formula & case & functional & remark & O 1s XPS peak position on a binding-energy scale zeroed at the adsorbate-free surface's vacuum level and calibrated with one measured line [eV] & XPS chemical shift of O 1s from the substrate component [eV] \\
\hline
amorphous SiO$_{2}$ with a surface OH density of 4.1 nm⁻² & surface O atom (bonded to N of the adsorbate; 0.3 Å above the adsorbate-free surface's top heavy atom) beside reacted NF3 (split into FNO (with O from the slab, with no bond to the surface) and 2 × F (on Si)), surface coverage 0.69 nm⁻² & HSE06 ΔSCF on r2SCAN+rVV10 geometries & its lab check passed, but had no case like this; one small patch, and a learned potential made the glass; the surface is metastable, as it has a lower form; other products may be lower; less sure, as electrons probably drifted into a level that the hole pulls down & 543.03 & 4.86 \\